SrCaBe2O4 in Pc / evGW0 from r2SCAN / least direct gap by evGW0 7.83 eV